Computed values

The etch step (*O)2SiCl2 + HF(g) → (*O)SiCl2F + *OH (HF breaking the Si-O back bond) on α-quartz SiO<sub>2</sub>(0001) with a geminal silanol density of 9.7 nm⁻² (simulation cell of 1.44 nm²) was studied in r2SCAN+rVV10 (remark: charges from the smooth valence density), where its overall Bader (AIM) charge on the atoms of gas-phase origin at the TS geometry equals -0.12 e and its total Bader charge of the gas-derived atoms in the adsorbed product state equals -0.18 e.